DFT results

a free-standing (112) film of 8 cation layers cut from tetragonal (P42/nmc) Hf0.5Zr0.5O2, indexed on a 3.6 × 3.6 × 5.2 Å cell, Hf and Zr in alternate planes, with 1 × (O added as a peroxide) on each face per 37 Å² cell | HSE06 on r2SCAN+rVV10 geometries (remark: this method missed its lab check; the k-mesh can miss a band edge) | ionisation energy (from the bulk band edge, mean of both faces) 8.30 eV